Calculated properties

CoSb$_{3}$Zr$_{5}$ in No. 193, point defect $\mathrm{Ir_{Co}}$, 1 in 4
functional: HSEsol
density of states within about 0.4 eV of the Fermi level: 0.526 states/eV per atom

Cr$_{2}$Ta in No. 227, point defect $\mathrm{Mo_{Cr}}$, 1 in 16
functional: LDA
density of states within about 0.4 eV of the Fermi level: 1.089 states/eV per atom

Nb2Mo3S7Se3 in Cm, neutral S-on-Mo antisite (next to 4 S and 2 Se), 45-atom cell
functional: HSEsol
density of states within about 0.4 eV of the Fermi level: 0.253 states/eV per atom

Ba$_{2}$Cu$_{2}$Rh in No. 166, point defect $\mathrm{Ni_{Cu}}$, 1 in 14
functional: PBEsol
density of states within about 0.4 eV of the Fermi level: 0.817 states/eV per atom

Sc2Pd2Sn in P4/mbm, Sb substituting for Sn, 1 in 6
functional: optPBE-vdW
density of states within about 0.4 eV of the Fermi level: 0.581 states/eV per atom

BiSn$_{5}$Y$_{8}$ in No. 82, neutral point defect $\mathrm{Y_{Sn}}$ (site 2 of 2), 28-atom cell
functional: PBEsol
density of states within about 0.4 eV of the Fermi level: 0.812 states/eV per atom

PdRhTi$_{4}$ in No. 123, neutral point defect $\mathrm{Rh_{Ti}}$ (next to 4 Pd, 1 Rh and 9 Ti), 54-atom cell
functional: r2SCAN
density of states within about 0.4 eV of the Fermi level: 0.691 states/eV per atom

Hf$_{4}$NiPd$_{7}$Sn$_{4}$ in No. 215
functional: r²SCAN+rVV10
density of states within about 0.4 eV of the Fermi level: 0.384 states/eV per atom

BaIn4Ge2 in P42/mnm
functional: HSE06
density of states within about 0.4 eV of the Fermi level: 0.408 states/eV per atom

BaCaCuBiO5 in P4mm, neutral Ca-on-Ba antisite, 36-atom cell
functional: optB88-vdW
density of states within about 0.4 eV of the Fermi level: 0.207 states/eV per atom
net spin moment of the cell: 0.000 μB
largest spin moment on one atom: 0.000 μB

Au$_{2}$CuPd$_{5}$ in No. 55, point defect $\mathrm{Li_{Pd}}$ (site 3 of 3), 1 in 20
functional: PBEsol
density of states within about 0.4 eV of the Fermi level: 1.015 states/eV per atom

GeIr$_{2}$LaSi in No. 24
functional: SOGGA
density of states within about 0.4 eV of the Fermi level: 0.545 states/eV per atom

NbSi$_{8}$W$_{3}$ in No. 123, point defect $\mathrm{As_{Si}}$ (site 4 of 4), 1 in 32
functional: PBEsol
density of states within about 0.4 eV of the Fermi level: 0.202 states/eV per atom

TiRhCu4 in F-43m, Sc substituting for Ti, 1 in 4
functional: optB88-vdW
density of states within about 0.4 eV of the Fermi level: 0.644 states/eV per atom

Al$_{2}$C$_{2}$FeMo$_{3}$ in No. 8
functional: PBEsol
density of states within about 0.4 eV of the Fermi level: 0.597 states/eV per atom

AsCuPd$_{5}$ in No. 123, neutral point defect $\mathrm{Va_{Pd}}$ (11-fold site), 28-atom cell
functional: WC
density of states within about 0.4 eV of the Fermi level: 0.596 states/eV per atom